Calculated properties

crystal & space group & system & functional & theoretical E_gap [eV] \\
\hline
NaMoF6(001) slab & #225 & 4.2-Å-thick slab & HSE03 & 2.07 \\